| formula | space group | method | formation energy [eV per atom] |
|---|---|---|---|
| SnGe | P3m1 | WC | 0.1 |
| tetragonal ordered Ta1.5Nb0.5O5 | P4mm, tetragonal | GGA-PBE | -2.7 |